DFT results

When the V_O+H complex in a-GaZnO with Ga:Zn = 1:2 (mean across sites, E_F at CBM, reservoirs ½O₂ and ½H₂) is calculated with HSE06 (relaxed in HSE06) (remark: a learned potential made the glass; not checked against measurements; some of its traps are shallow in r2SCAN, and may ionise in a larger cell), the formation energy (charge -1) is 4.24 eV.
When a bilayer of WSSe (S-W-Se from the bottom) on WSSe (Se-W-S from the bottom) in AbA BaB stacking (sites lettered from the bottom, anions in capitals) is calculated with optB86b-vdW (remark: not checked against measurements; sensitive to the choice of valence shells), the interlayer spacing between the facing atomic planes is 3.061 Å.
When the etch step *PtCl + *Cl → PtCl2(g) (the Pt is an adatom, and takes Cl from the terrace) on Pt(111) + 0.9 Cl nm⁻² (terrace) (1.07 nm^2 surface supercell) is calculated with rev-vdW-DF2//r2SCAN+rVV10 (remark: not checked against measurements; its electronic state is in doubt; the open-shell product is less sure; the saddle may be that of another motion), the overall barrier (largest rise from any state to a later one, desorption included) is 3.13 eV.
We ran transition-state theory on HSE06-D3(BJ)//r2SCAN+rVV10 on the reaction N-H* + Ru(tmm)(CO)3 → N-Ru(CO)3(tmm·H)* (Ru(tmm)(CO)3 = tricarbonyl(trimethylenemethane)ruthenium) at a full inhibitor layer of acetylacetone (enol) (bound by Hacac + NH2* → C5H7O2* + NH3; 3.4 per nm²), less one molecule per cell, on amorphous Si₃N₄ with 4.3 NH₂ and 4.3 NH per 100 Å² of surface (1.16 nm² supercell, gas pressure 10 Pa) (remark: not checked against measurements; its edge-sharing tetrahedra may be unusually reactive; one patch of a glass that a learned potential made; other bonds change too; the product can fall back, so it assumes a further step that takes 1 s; the slab has a lower form; with estimated vibrations) and found that its log10 of the net rate per site in s⁻¹, ignoring competing reactions (150 °C) is -29.5, its log10 of the net rate per site in s⁻¹, ignoring competing reactions (250 °C) is -24.1 and its log10 of the net rate per site in s⁻¹, ignoring competing reactions (350 °C) is -21.7.
We ran DFT-r2SCAN on the fcc Al Σ67(337)/[1-10] symmetric tilt GB (remark: not checked against measurements) and found that its work of cleaving the perfect crystal on the boundary's planes is 2.14 J/m².
When tetragonal (P42/nmc) Hf0.5Zr0.5O2 with Sm on 12.5% of the cation sites and compensating vacancies on 3.12% of the O sites (stress-free, one quasi-random Hf14Zr14Sm4O62 cell) is calculated with DFT-r2SCAN (remark: the same calculation in r2SCAN+rVV10 missed its lab check; the polar phase is strongly distorted; the tetragonal cell is distorted, and is tetragonal only on average; nearer to cubic than to tetragonal), the energy relative to the polar Pca21 phase is -22.4 meV per formula unit.
We ran HSE06 ΔSCF on r2SCAN geometries on an O atom (neighbours Ga at 1.90 Å (which has 4 O), Zn at 1.96 Å (4 O), Zn at 2.08 Å (3 O), In at 2.23 Å (5 O); 2.67 Å from the defect) at interstitial H (charge -1; as H on metal; nearest metals Zn at 1.6 Å, Zn at 1.7 Å, Ga at 3.0 Å, In at 3.1 Å and Zn at 3.1 Å) in low-density amorphous InGaZnO₄ (5.24 g/cm³) (remark: not checked against measurements; a learned potential made the glass; usually not the lowest form at this charge; includes a lasting rearrangement of the glass; without the cell's charged background, about 0.2 eV higher per unit of positive charge) and found that its core-level O 1s binding-energy shift (relative to its element's mean in the defect-free film) is 0.29 eV.
When bis(ethylcyclopentadienyl)ruthenium adsorbed on a full inhibitor layer of hexafluoroacetylacetone (enol) (bound by Hhfac → C5HO2F6* + ½ H2; 2.5 per nm²), less one molecule per cell, on clean Ru(0001) (simulation cell cross-section 1.57 nm²) is calculated with r2SCAN+rVV10 (remark: not checked against measurements), the molecular adsorption energy (negative if bound) is -1.37 eV.